Calculated properties

formula & symmetry & case & functional & result \\
\hline
ScPt5Sb & P4/mmm & +1.2% uniaxial strain along [100] & HSE06 hybrid DFT & theoretical energy gap 0.00 eV \\
Li2IrBr2Cl4 & P-1 & -1% biaxial strain in the (001) plane & r²SCAN+D3(BJ) & density of states N(E) averaged over approximately EF ± 0.2 eV 0.764 states/eV per atom; strain energy per atom 1.003 meV/atom; mean in-plane normal stress in the tension-positive convention -0.673 GPa \\